Calculated properties

According to PET-OMat-S (machine-learned potential), LiLaBi2 in #129 (under uniaxial strain of +0.75% in the [110] direction) has a strain energy Es of 0.392 meV atom⁻¹ and a uniaxial tensile stress (negative in compression) of 0.492 GPa.
According to PBEsol, Zr2NbN3 in #164 (+2% equibiaxial strain in (0001), other strain components zero) (remark: doubtful) has a strain energy Es of 17.22 meV atom⁻¹.
At the PBEsol level, HfSiO4 in #216 ((001) plane strained biaxially by -2.25%) shows a strain energy Es of 4.964 meV atom⁻¹ and an average in-plane stress (tensile positive) of -1.537 GPa.
According to PBEsol, AlIn3NSb3 in #160 ((0001) plane strained biaxially by +2.4%) has a strain energy Es of 8.969 meV atom⁻¹ and an average in-plane stress (tensile positive) of 2.107 GPa.
At the PBEsol level, Mo6InS8 Chevrel phase ((0001) plane strained biaxially by -0.75%) shows a strain energy Es of 0.576 meV atom⁻¹ and an average in-plane stress (tensile positive) of -0.621 GPa.
According to PBEsol, wurtzite MgTe (+2.4% equibiaxial strain in (0001), other strain components zero) has a strain energy Es of 9.437 meV atom⁻¹ and an average in-plane stress (tensile positive) of 1.819 GPa.
At the PET-OMat-S (machine-learned potential) level, TaNb3As2P2 in #8 ((001) plane strained biaxially by +1%) shows a strain energy Es of 2.896 meV atom⁻¹ and an average in-plane stress (tensile positive) of 2.643 GPa.
At the Buckingham (force field) level, TiO2-II in Pbcn (-1.5% biaxial strain in the (010) plane) shows a strain energy Es of 5.302 meV atom⁻¹ and an average in-plane stress (tensile positive) of -5.712 GPa.
According to PBEsol, Pb2SnS2Se in #44 (under uniaxial strain of +2% in the [100] direction) has a strain energy Es of 1.852 meV atom⁻¹ and a uniaxial tensile stress (negative in compression) of 1.219 GPa.
At the GFN1-xTB (tight binding) level, willemite-II Si3N4 in #220 (under uniaxial strain of +1% in the [001] direction) shows a strain energy Es of 0.636 meV atom⁻¹ and a uniaxial tensile stress (negative in compression) of 1.965 GPa.
According to r2SCAN, SrLuCuS3 in #63 ((001) plane strained biaxially by -1.5%) has a strain energy Es of 5.031 meV atom⁻¹ and an average in-plane stress (tensile positive) of -2.407 GPa.
According to SevenNet-0 (machine-learned potential), Zn2GeSiN4 in #7 (under uniaxial strain of +2% in the [001] direction) has a strain energy Es of 3.209 meV atom⁻¹ and a uniaxial tensile stress (negative in compression) of 4.690 GPa.